Simulation summary

r²SCAN run on tetragonal LaNi2Sb2 [I4/mmm] (remark: without LO-TO splitting) finished: highest phonon wavenumber at q = 0 (without LO–TO splitting) = 220 1/cm
GGA-PBEsol run on trigonal Mg3Hg3S4Se2 [P3m1] (remark: without LO-TO splitting) finished: highest phonon wavenumber at q = 0 (without LO–TO splitting) = 353 1/cm
MACE-MPA-0 (machine-learned potential) run on cubic NbCo2Pb [Fm-3m] (remark: without LO-TO splitting) finished: highest phonon wavenumber at q = 0 (without LO–TO splitting) = 161 1/cm
LDA run on CdSnSeTe, 2D sheet (remark: doubtful: the smearing may have much effect on the result; without LO-TO splitting) finished: highest phonon wavenumber at q = 0 (without LO–TO splitting) = 182 1/cm
PET-OMat-S (machine-learned potential) run on KTlCdSnSe4 [I222] (remark: without LO-TO splitting) finished: highest phonon wavenumber at q = 0 (without LO–TO splitting) = 227 1/cm
GGA-PBEsol run on Ba4Pd4Li3CdZn4 [R3m] (remark: without LO-TO splitting) finished: highest phonon wavenumber at q = 0 (without LO–TO splitting) = 344 1/cm
r²SCAN run on orthorhombic NbCu2 [Immm] (remark: without LO-TO splitting) finished: highest phonon wavenumber at q = 0 (without LO–TO splitting) = 229 1/cm
MACE-MPA-0 (machine-learned potential) run on tetragonal BeCdGe2As4 [I-4] (remark: without LO-TO splitting) finished: highest phonon wavenumber at q = 0 (without LO–TO splitting) = 450 1/cm
HSE run on tetragonal CaSr3Pd [I4mm] (remark: without LO-TO splitting) finished: highest phonon wavenumber at q = 0 (without LO–TO splitting) = 151 1/cm
PET-OMat-S (machine-learned potential) run on orthorhombic Zr3Nb3Ir2 [Pmm2] (remark: without LO-TO splitting) finished: highest phonon wavenumber at q = 0 (without LO–TO splitting) = 278 1/cm
GGA-PBEsol run on orthorhombic Ta3VIr2 [Fmm2] (remark: without LO-TO splitting) finished: highest phonon wavenumber at q = 0 (without LO–TO splitting) = 265 1/cm
GGA-PBEsol run on monoclinic La4AlSbSe2 [P2/m] (remark: without LO-TO splitting) finished: highest phonon wavenumber at q = 0 (without LO–TO splitting) = 234 1/cm
r²SCAN run on tetragonal ordered Cs0.5Rb0.5CdBi [P4mm] (remark: without LO-TO splitting) finished: highest phonon wavenumber at q = 0 (without LO–TO splitting) = 123 1/cm
GGA-PBEsol run on monoclinic IrSbTe [P2_1/c] (remark: without LO-TO splitting) finished: highest phonon wavenumber at q = 0 (without LO–TO splitting) = 228 1/cm
PET-MAD-S 1.6 (machine-learned potential) run on hexagonal Mg3PtGa3Ge2 [P-62m] (remark: without LO-TO splitting) finished: highest phonon wavenumber at q = 0 (without LO–TO splitting) = 232 1/cm
PET-OMat-S (machine-learned potential) run on tetragonal Sc2In3Ga2N7 [I4mm] (remark: without LO-TO splitting) finished: highest phonon wavenumber at q = 0 (without LO–TO splitting) = 659 1/cm